Simulation summary

rev-vdW-DF2 predicts that NO adsorbed on a bare RuAl(110) slab (coverage 1.00 per nm², reacted: split into N (on Al and Ru) and O (on Al and Ru), 1 N-O bond opened) (remark: the same calculation in r2SCAN+rVV10 missed its lab check; other products may be lower) has a reactive adsorption energy E_ads vs. gas-phase adsorbate (more negative = stronger binding) of -4.90 eV.
rev-vdW-DF2 gives F2 on O-terminated TiN(111), with a full O layer occupying the next N layer's sites (coverage 1.08 per nm², reacted: split into 2 × F (on Ti), 1 F-F bond opened) (remark: not checked against measurements; an idealized termination; other products may be lower) a reactive adsorption energy E_ads vs. gas-phase adsorbate (more negative = stronger binding) of -7.90 eV.
ωB97M-V//r2SCAN+rVV10 gives Si2Cl6 adsorption complex on hydroxylated wz-ZnO(10-10) (3.0 terminal OH/nm², 3.0 bridging OH/nm², 3.0 H2O/nm²) (coverage 0.75 per nm², reacted: split into Si2Cl5 (on O) and Cl (unbound), 1 Si-Cl bond opened) (remark: not checked against measurements; other products may be lower) a reactive adsorption energy E_ads vs. gas-phase adsorbate (more negative = stronger binding) of -2.11 eV.
rev-vdW-DF2//r2SCAN+rVV10 gives HBr adsorbed on a bare GaN(10-10) slab (coverage 1.01 per nm², reacted: split into Br (on Ga) and H (on N), 1 Br-H bond opened) (remark: not checked against measurements; other products may be lower) a reactive adsorption energy E_ads vs. gas-phase adsorbate (more negative = stronger binding) of -3.01 eV.
RPBE predicts that B2H6 adsorbed on bare W(110) (coverage 0.88 per nm², reacted: split into BH3 (on W), BH2 (on W) and H (on W), 3 B-H bonds opened) (remark: the same calculation in r2SCAN+rVV10 missed its lab check; other products may be lower) has a reactive adsorption energy E_ads vs. gas-phase adsorbate (more negative = stronger binding) of -2.78 eV.
HSE06-D3//r2SCAN+rVV10 gives SiHCl3 on an unpassivated Si(100) wafer surface, p(2×2) with buckled dimers (coverage 0.85 per nm², reacted: split into SiHCl2 (on Si) and Cl (on Si), 1 Si-Cl bond opened) (remark: the same calculation in r2SCAN+rVV10 missed its lab check; other products may be lower) a reactive adsorption energy E_ads vs. gas-phase adsorbate (more negative = stronger binding) of -2.66 eV.
RPBE-D3//r2SCAN+rVV10 gives Ti(OiPr)4 adsorbed on bare monoclinic ZrO2(-111) (coverage 0.56 per nm², reacted: split into TiC9H21O3 (on O and Zr) and C3H7O (on Zr), 1 Ti-O bond opened) (remark: not checked against measurements; other products may be lower) a reactive adsorption energy E_ads vs. gas-phase adsorbate (more negative = stronger binding) of -2.91 eV.
rev-vdW-DF2 gives ZnEt2 adsorbed on bare CoSi2(111), ending in a Si-Co-Si trilayer (coverage 0.91 per nm², reacted: split into ZnC2H5 (on Co and Si) and C2H5 (on Si), 1 Zn-C bond opened) (remark: not checked against measurements) a reactive adsorption energy E_ads vs. gas-phase adsorbate (more negative = stronger binding) of -2.35 eV.
r2SCAN+rVV10 gives AlMe2Cl adsorbed on α-cristobalite SiO2(101) with 4.9 OCH3 per nm² (coverage 0.61 per nm², reacted: split into AlCH3Cl (on O) and C2H6 (with CH3 from the surface, unbound), 1 Al-C bond opened) (remark: not checked against measurements; counts from the monomer, though the vapour can be largely dimers; other products may be lower) a reactive adsorption energy E_ads vs. gas-phase adsorbate (more negative = stronger binding) of -3.35 eV.
vdW-DF2 predicts that Mo(C6H6)2 on clean Mo(110) (coverage 0.89 per nm², reacted: split into MoC12H11 (on Mo) and H (on Mo), 3 Mo-C and 2 C-H bonds opened and 1 Mo-H bond formed) (remark: the same calculation in r2SCAN+rVV10 missed its lab check; other products may be lower) has a reactive adsorption energy E_ads vs. gas-phase adsorbate (more negative = stronger binding) of -2.08 eV.
ωB97M-V//r2SCAN+rVV10 gives atomic H adsorbed on GaAs(100)-(2×2), ending in As dimers with one H each (coverage 0.78 per nm², reacted: H2 (with H from the surface, unbound)) (remark: not checked against measurements; other products may be lower) a reactive adsorption energy E_ads vs. gas-phase adsorbate (more negative = stronger binding) of -1.51 eV.
r2SCAN+rVV10 predicts that MoOCl4 on θ = 0.25 ML O (hcp hollows, 2×2) on Ru(0001) (coverage 0.99 per nm², reacted: split into MoOCl3 (on O and Ru) and Cl (on Ru), 1 Mo-Cl bond opened) (remark: not checked against measurements; other products may be lower) has a reactive adsorption energy E_ads vs. gas-phase adsorbate (more negative = stronger binding) of -4.28 eV.
ωB97M-V//r2SCAN+rVV10 gives In(NMe2)3 adsorbed on hydroxylated bixbyite In2O3(111), with 3.4 bridging OH per nm² (coverage 0.56 per nm², reacted: InC6H19N3 (with H from the surface, on In and O)) (remark: not checked against measurements; counts from the monomer, though the vapour can be largely dimers; other products may be lower) a reactive adsorption energy E_ads vs. gas-phase adsorbate (more negative = stronger binding) of -3.30 eV.
r2SCAN+rVV10 predicts that F2 on clean Pt(111) (coverage 0.94 per nm², reacted: split into 2 × F (on Pt), 1 F-F bond opened) (remark: this method missed its lab check) has a reactive adsorption energy E_ads vs. gas-phase adsorbate (more negative = stronger binding) of -4.14 eV.
r2SCAN+rVV10 gives SiH2I2 adsorbed on the clean C54 TiSi2(001) surface (coverage 0.64 per nm², reacted: split into SiH2 (on Si and Ti) and 2 × I (on Ti), 2 I-Si bonds opened) (remark: not checked against measurements; the thin slab distorts; the surface is metastable, as it has a lower form; other products may be lower) a reactive adsorption energy E_ads vs. gas-phase adsorbate (more negative = stronger binding) of -3.90 eV.
RPBE gives O2 on clean Co(0001) (coverage 1.19 per nm², reacted: split into 2 × O (on Co), 1 O-O bond opened) (remark: the same calculation in r2SCAN+rVV10 missed its lab check; other products may be lower) a reactive adsorption energy E_ads vs. gas-phase adsorbate (more negative = stronger binding) of -4.57 eV.